DFT results

- Ru(0001) with a quarter monolayer of atomic oxygen adsorbed at hcp hollows in a (2×2) arrangement, Cl atom (bonded to 3 Ru of the surface) of reacted WOCl4 (split into Cl3OW (on O and Ru) and Cl (on Ru)), adsorbed at an areal density of 0.99/nm²: RPBE ΔSCF on r2SCAN+rVV10 geometries (remark: its lab check passed, but had no case like this; other products may be lower) Cl 2p3/2 BE (vs. EF, one-point calibration to experiment) 198.51 eV
- α-cristobalite SiO2 (101) with silanol number αOH = 4.9 nm⁻² (single silanols), Cl atom (in ClH2HfO2; bonded to Hf; accepting an H bond from O) of the adsorbed product of the step O-HfCl2(OH)* + H2O → O-HfCl(OH)2* + HCl (earlier: HfCl4 binds at O-H and loses Cl as HCl, then H2O replaces the grafted group's Cl with OH, releasing HCl), adsorbed at an areal density of 0.61/nm²: HSE06 ΔSCF on r2SCAN+rVV10 geometries (remark: its lab check passed, but had no case like this; the product may have lower forms) Cl 2p3/2 core-level binding energy (CLBE, from the surface's pre-adsorption vacuum level, aligned to one measured peak) 204.95 eV
- hydroxylated m-HfO2(001) slab with 7.6 bridge-bonded OH per nm² of surface, Cl atom (bonded to Hf of the surface; accepting an H bond from O) of reacted SiMe3Cl (split into C3H9Si (on O) and Cl (on Hf)), adsorbed at an areal density of 0.95/nm²: PBEsol ΔSCF on r2SCAN+rVV10 geometries (remark: its lab check passed, but had no case like this; other products may be lower) Cl 2p3/2 core-level binding energy (CLBE, from the surface's pre-adsorption vacuum level, aligned to one measured peak) 202.90 eV
- pristine p(2×2)-reconstructed Si(100) with buckled dimers, Cl atom (bonded to Si of the surface) of reacted SiMeCl3 (split into CH3Cl2Si (on Si) and Cl (on Si)), adsorbed at an areal density of 0.85/nm²: r2SCAN ΔSCF on r2SCAN+rVV10 geometries (remark: its lab check passed, but had no case like this; other products may be lower) Cl 2p3/2 core-level binding energy (CLBE, from the surface's pre-adsorption vacuum level, aligned to one measured peak) 204.09 eV
- bare Ir(111), Cl atom (in Cl3Si; bonded to Si; one of 2 alike) of reacted SiCl4 (split into Cl3Si (on Ir) and Cl (on Ir)), coverage 0.98 per nm²: r2SCAN ΔSCF on r2SCAN+rVV10 geometries (remark: its lab check passed, but had no case like this; other products may be lower) Cl 2p3/2 BE (vs. EF, one-point calibration to experiment) 198.88 eV
- clean (0001)-oriented α-Al2O3 surface, Cl atom (bonded to Mo, and to Al of the surface; one of 2 alike) of intact adsorbed MoOCl4, adsorbed at an areal density of 0.73/nm²: PBEsol ΔSCF on r2SCAN+rVV10 geometries (remark: its lab check passed, but had no case like this; partly dissociated, with a bond stretched by over 18%; a bond of the surface opens) Cl 2p3/2 core-level binding energy (CLBE, from the surface's pre-adsorption vacuum level, aligned to one measured peak) 204.43 eV
- O-covered Mo(110) (0.50 ML, threefold sites, 2×1), Cl atom (bonded to Hf; one of 2 alike) of intact adsorbed HfCl4, adsorbed at an areal density of 0.89/nm²: RPBE ΔSCF on r2SCAN+rVV10 geometries (remark: its lab check passed, but had no case like this; at best metastable, as a reacted form is lower) Cl 2p3/2 BE (vs. EF, one-point calibration to experiment) 198.65 eV
- bare AlN (10-10) substrate, Cl atom (bonded to Al) of intact adsorbed AlCl3, adsorbed at an areal density of 1.08/nm²: HSE06 ΔSCF on r2SCAN+rVV10 geometries (remark: its lab check passed, but had no case like this; at best metastable, as a reacted form is lower) Cl 2p3/2 core-level binding energy (CLBE, from the surface's pre-adsorption vacuum level, aligned to one measured peak) 204.60 eV